{"formula": "TiN(100) (clean surface)", "case": "reaction [C5HF6O2]* + Mo(CO)6 → [C5HF6O2]Mo(CO)5* + CO at a full inhibitor layer of hexafluoroacetylacetone (enol) (bound by Hhfac → C5HO2F6* + ½ H2; 2.8 per nm²), simulation cell cross-section 1.78 nm²", "xc": "rev-vdW-DF2//r2SCAN+rVV10", "remark": "not checked against measurements; from a constrained structure, not a true saddle", "transition-state energy referenced to the reactants at infinite separation [eV]": 4.97}
{"formula": "OH-terminated amorphous HfO₂ (6.7 OH nm⁻²)", "case": "reaction O-H* + GaCl3 → O-GaCl2* + HCl at a full inhibitor layer of aniline (bound by aniline + OH* → C6H6N* + H2O; 4.2 per nm²), less one molecule per cell,, simulation cell cross-section 1.19 nm²", "xc": "HSE06-D3(BJ)//r2SCAN+rVV10", "remark": "not checked against measurements; one patch of a glass that a learned potential made", "transition-state energy referenced to the reactants at infinite separation [eV]": -0.64, "E_a from the adsorbed state [eV]": 0.59, "shift of the transition-state energy by the inhibitor, inhibited less uninhibited surface, each at its best site [eV]": 0.71, "reaction energy before product desorption, relative to the separated reactants [eV]": -1.13, "reaction energy between isolated reactants and isolated products [eV]": -0.77}
{"formula": "bare Ru(0001) surface", "case": "reaction CoCp(CO)2 → Co(C5H5)(CO)* + CO* (CoCp(CO)2 = dicarbonyl(cyclopentadienyl)cobalt) at a full inhibitor layer of acetic acid (bound by AcOH → C2H3O2* + ½ H2; 7.6 per nm²), simulation cell cross-section 1.57 nm²", "xc": "rev-vdW-DF2//r2SCAN+rVV10", "remark": "not checked against measurements; from a constrained structure, not a true saddle; its electronic state is in doubt; the inhibitors move aside, over an unknown barrier", "transition-state energy referenced to the reactants at infinite separation [eV]": 6.53, "E_a from the adsorbed state [eV]": 6.91}
{"formula": "bare W(110) surface", "case": "reaction [C8H17S]* + HfCp(NMe2)3 → NMe2* + [C8H17S]Hf(C5H5)(NMe2)2 (HfCp(NMe2)3 = (cyclopentadienyl)tris(dimethylamido)hafnium) at a full inhibitor layer of 1-octanethiol (bound by OctSH → C8H17S* + ½ H2; 6.1 per nm²), less one molecule per cell,, simulation cell cross-section 1.48 nm²", "xc": "optB88-vdW//r2SCAN+rVV10", "remark": "not checked against measurements; an inhibitor lifts off the surface, over an unknown barrier; from a constrained structure, not a true saddle", "transition-state energy referenced to the reactants at infinite separation [eV]": 5.95, "E_a from the adsorbed state [eV]": 6.76}
{"formula": "bare amorphous Al2O3", "case": "reaction Mo(PhEt)2 → Mo(PhEt)* + PhEt (Mo(PhEt)2 = bis(ethylbenzene)molybdenum), 1.11 nm² cell", "xc": "rev-vdW-DF2//r2SCAN+rVV10", "remark": "r2SCAN+rVV10 missed its lab check on barriers; a lower path may exist; from a constrained structure, not a true saddle; one patch of a glass that a learned potential made", "transition-state energy referenced to the reactants at infinite separation [eV]": -0.31}
{"formula": "clean (001) surface of C54-TiSi₂", "case": "reaction Mo(PhEt)2 → C16H19Mo* + H* (by C-H scission; Mo(PhEt)2 = bis(ethylbenzene)molybdenum), simulation cell cross-section 1.57 nm²", "xc": "optB88-vdW//r2SCAN+rVV10", "remark": "r2SCAN+rVV10 missed its lab check on barriers; a higher saddle may lie on the way; a structure isn't fully relaxed; crowded by its periodic images; the slab has a lower form", "transition-state energy referenced to the reactants at infinite separation [eV]": -2.36}
{"formula": "OH-terminated amorphous InGaZnO₄ (6.9 OH nm⁻²)", "case": "reaction O-H* + Ru(tmm)(CO)3 → O-Ru(CO)3(tmm·H)* (Ru(tmm)(CO)3 = tricarbonyl(trimethylenemethane)ruthenium) at a full inhibitor layer of aniline (bound by aniline + OH* → C6H6N* + H2O; 4.3 per nm²), simulation cell cross-section 1.16 nm²", "xc": "HSE06-D3(BJ)//r2SCAN+rVV10", "remark": "not checked against measurements; from a constrained structure, not a true saddle; one patch of a glass that a learned potential made; the slab has a lower form", "transition-state energy referenced to the reactants at infinite separation [eV]": 3.24, "E_a from the adsorbed state [eV]": 3.80, "shift of the transition-state energy by the inhibitor, inhibited less uninhibited surface, each at its best site [eV]": 2.90}
{"formula": "bare Cu(100)", "case": "reaction [C4H9S]* + Hf(NMe2)4 → NMe2* + [C4H9S]Hf(NMe2)3 (Hf(NMe2)4 = tetrakis(dimethylamido)hafnium) at a full inhibitor layer of butanethiol (bound by BuSH → C4H9S* + ½ H2; 5.9 per nm²), less one molecule per cell,, 1.01 nm² cell", "xc": "r2SCAN+rVV10", "remark": "not checked against measurements; a surface atom is drawn up, over an unknown barrier; an inhibitor lifts off the surface, over an unknown barrier; from a constrained structure, not a true saddle; the reference layer relaxed to a lower form", "transition-state energy referenced to the reactants at infinite separation [eV]": 2.51, "E_a from the adsorbed state [eV]": 3.18}